Simulation summary

[SCAN+rVV10] WTiSi3C5 (P3m1), -0.8% uniaxial strain along [11-20] (remark: doubtful: the cells may differ in a second way, such as a distortion that only some of them made, so their differences needn't come from the stated change): DOS near EF (about ±0.2 eV) = 0.236 states/eV per atom, strain energy per atom = -1.118 meV/atom, longitudinal stress in uniaxial tension (+) or compression (−) = -1.199 GPa
[PBEsol] RhAl3 (Pmmn, no. 59): DOS near EF (about ±0.2 eV) = 0.117 states/eV per atom, modulus of rigidity (Hill average) = 68.84 GPa, polycrystalline Young's modulus (Hill) = 178.4 GPa, E − E(P63/mmc) = 65.04 meV/atom, νH = 0.295, longitudinal sound speed in the polycrystalline material = 6.659 km/s
[r2SCAN] YbPd2Si2 (I4/mmm, no. 139), in the YbNi2Si2 lattice (remark: doubtful: the average over energy may be far from the value at the Fermi level itself, and can even change the other way): DOS near EF (about ±0.2 eV) = 1.035 states/eV per atom
[r2SCAN] ZrVCSi (P-3m1, no. 164): DOS near EF (about ±0.2 eV) = 0.405 states/eV per atom